## bismuth nickel manganese oxide (Bi₂NiMnO₆) (space group C2/c)
HSE06 fit to orders, Monte Carlo results
TC (HSE06, energy mapping): 142 K
measured: Bi2NiMnO6 (C2): Curie temperature = 140 K

## manganese iron oxide (MnFe₂O₄) (space group Imma), transition: Curie
HSE06 fit to orders, Monte Carlo results
TC (HSE06, energy mapping): 759 K
measured: MnFe2O4 (Fd-3m): Curie temperature = 300 °C, or 573 K (polycrystal)